According to r²SCAN, an In atom (bonded to 6 O; 3.79 Å from the defect) at interstitial H (charge -1; as a hydroxyl; nearest metals Zn at 2.4 Å, Ga at 2.4 Å, Zn at 2.7 Å, In at 3.1 Å and In at 3.3 Å) in amorphous form of InGaZnO4 (remark: not checked against measurements; a learned potential made the glass; metals trap two of the electrons, and in HSE06 such forms are almost never as stable as charge +1; includes a lasting rearrangement of the glass; without the cell's charged background, about 0.2 eV higher per unit of positive charge; with the core hole its sign may differ) has an initial-state In 1s binding-energy shift (relative to its element's mean in the defect-free film) of -0.07 eV and an initial-state In 1s binding-energy shift (relative to the same atom without the defect) of 0.19 eV.